First-principles data

We ran r²SCAN on La2Fe9Al (Cmmm) and found that its bulk modulus B0 is 95 GPa.

When Na4CuMo3O12 (P-1) is calculated with r²SCAN, the total magnetic moment per atom is 0.00 Bohr magnetons per atom.

When MgPt6Al (P4/mmm) is calculated with r²SCAN, the E_f is -0.67 eV atom⁻¹.

We ran r²SCAN on ZrOsAs (P-62m) and found that its avg. Bader charge (Zr) is 1.62 e, its avg. Bader charge (Os) is -0.78 e and its avg. Bader charge (As) is -0.84 e.

We ran r²SCAN on LaY2InC (P4/mmm) and found that its second-order elastic constant C11 is 156 GPa, its second-order elastic constant C12 is 44.2 GPa, its second-order elastic constant C13 is 27.7 GPa, its second-order elastic constant C33 is 140 GPa, its second-order elastic constant C44 is 47.6 GPa and its second-order elastic constant C66 is 66.9 GPa.

We ran r²SCAN on Ba3Te2O9 (R-3c) and found that its avg. Bader charge (Ba) is 1.65 e, its avg. Bader charge (Te) is 3.28 e and its avg. Bader charge (O) is -1.28 e.

We ran r2SCAN+SOC on arsenic(III) oxide (C2) and found that its SOC-induced valence-band spin splitting is 0.00 meV, its VB spin-splitting coefficient α is 0.05 eV Å, its conduction-band spin splitting is 9 meV and its conduction-band spin-splitting coefficient α is 0.14 eV Å.

We ran r2SCAN+U on CsCrTiF6 (C2) and found that its theoretical band gap Eg is 1.46 eV.

We ran r²SCAN on YFe2GeSi (I4mm) and found that its real dielectric function ε1(633 nm) is -0.12 and its Im(ε) at 633 nm is 17.

We ran r2SCAN shifted to the HSE06 gap on lithium ytterbium oxide (I4_1/amd) and found that its direct absorption onset at α = 1 μm⁻¹ is 4.83 eV, its theoretical optical absorption onset relative to Eg is 0.03 eV, its direct absorption onset at α = 10 μm⁻¹ is 5.18 eV, its optical absorption coefficient for vertical transitions at a wavelength of 589 nm is 0.00 per μm and its photovoltaic efficiency limit of a 0.5 μm film from direct optical transitions is 0.0 %.

We ran r2SCAN+rVV10 on Cu2VSe4 (P-42m) and found that its C_abs/V of a small sphere in water (400–700 nm) is 11 μm²/μm³ and its C_abs/V of a small sphere in water (700–1350 nm) is 3.0 μm²/μm³.

We ran r²SCAN on CuAl5 (P4/mmm) and found that its hyperbolic bandwidth is 0.00 eV and its avg. Im ε_inter for λ from 800 to 2500 nm is 63.

We ran r2SCAN shifted to the HSE06 gap on K2EuBe2F8 (R-3m) and found that its n(E ⊥ c) at 589 nm is 1.44 and its refractive index nc at 589 nm is 1.45.

When Sr6BiAs2I3 (C2/m) is calculated with r2SCAN+rVV10, the 6s orbital population per Bi atom (occupied states) is 1.8, the DOS-weighted average of E − E_VBM over occupied Bi 6s states is -9.14 eV, the 6p orbital population per Bi atom (occupied states) is 5.0, the DOS-weighted average of E − E_VBM over occupied Bi 6p states is -0.43 eV, the 4s orbital population per As atom (occupied states) is 1.8 and the DOS-weighted average of E − E_VBM over occupied As 4s states is -8.89 eV.

We ran r²SCAN on KBPO4F (Cc) and found that its bulk modulus B0 is 41 GPa.

When LaNiCu (Pmma) is calculated with r²SCAN, the real dielectric function ε1(633 nm) is -5.5 and the Im(ε) at 633 nm is 20.

When HfNi6Ga6 (Immm) is calculated with r²SCAN, the hafnium 5d density of states at the Fermi energy per eV per hafnium atom is 0.88, the nickel 3d density of states at the Fermi energy per eV per nickel atom is 0.60, the gallium 4s density of states at the Fermi energy per eV per gallium atom is 0.036 and the gallium 4p density of states at the Fermi energy per eV per gallium atom is 0.32.

When FrRb2Ag3As2 (R-3m) is calculated with r2SCAN+rVV10 shifted to the HSE06 gap, the theoretical optical absorption onset relative to Eg is 0.06 eV, the direct absorption onset at α = 10 μm⁻¹ is 2.38 eV, the optical absorption coefficient for vertical transitions at a wavelength of 589 nm is 4.3 per μm and the photovoltaic efficiency limit of a 0.5 μm film from direct optical transitions is 24.9 %.

When Sc2CoPd (P4/mmm) is calculated with r²SCAN, the 3d orbital population per Sc atom (occupied states) is 1.9, the occupied Sc 3d band center relative to the Fermi level is -2.15 eV, the 3d orbital population per Co atom (occupied states) is 7.9, the occupied Co 3d band center relative to the Fermi level is -2.09 eV, the 4d orbital population per Pd atom (occupied states) is 9.3 and the occupied Pd 4d band center relative to the Fermi level is -3.70 eV.

When Co2In2O7 (I4_1/amd) is calculated with r2SCAN+U, the electron mass m* in the basal (ab) plane is 1.2 m_e and the electron effective mass along the c axis is 0.71 m_e.

We ran r²SCAN on BaPd5Si3 (Cmcm) and found that its bulk modulus B0 is 124 GPa.

We ran r2SCAN+rVV10 on C14H17N3O4 (P-1) and found that its E_f is -0.28 eV atom⁻¹.

We ran r²SCAN on Ba3SrCa5 (P63/mcm) and found that its avg. Bader charge (Ba) is 0.53 e, its avg. Bader charge (Sr) is 0.76 e and its avg. Bader charge (Ca) is -0.47 e.

When HfNbN (P4/nmm) is calculated with HSE06, the theoretical band gap Eg is 0.00 eV.

When C18H15N5O (P-1) is calculated with r2SCAN+rVV10, the effective mass of electrons (16° from the normal to the a–c plane) is 4.8 m_e, the electron effective mass along a direction 14° from [10−1] is 10 m_e and the electron effective mass along a direction 21° from [101] is 15 m_e.

When TaMn2Ga5 (I4/mmm) is calculated with r²SCAN, the local magnetic moment on Mn is 3.16 Bohr magnetons.

When Ba2YCr3O8 (P4/mmm) is calculated with r2SCAN+U, the 2p orbital population per O atom (occupied states) is 5.1 and the occupied O 2p band center relative to the Fermi level is -3.84 eV.

When Y2FeIrSi2 (P-4m2) is calculated with r²SCAN, the second-order elastic constant C11 is 212 GPa, the second-order elastic constant C12 is 59.9 GPa, the second-order elastic constant C13 is 71.4 GPa, the second-order elastic constant C33 is 144 GPa, the second-order elastic constant C44 is 61.8 GPa and the second-order elastic constant C66 is 104 GPa.

We ran r²SCAN on tetratin triphosphide (R-3m) and found that its N(EF) is 0.24 per eV per atom.

We ran r2SCAN+rVV10 on C11H7Co2N3O7 (P-1) and found that its opposite-spin valence band edge below the VBM is 0.16 eV and its spin splitting between the conduction band edges is 0.05 eV.

We ran r²SCAN on SrPdAl (P4/nmm) and found that its Bader volume averaged over Sr sites is 22.7 Å^3, its Bader volume averaged over Pd sites is 39.7 Å^3 and its Bader volume averaged over Al sites is 10.7 Å^3.

When Ba4InNb3O12 (Im-3m) is calculated with r²SCAN, the E_f is -2.99 eV atom⁻¹.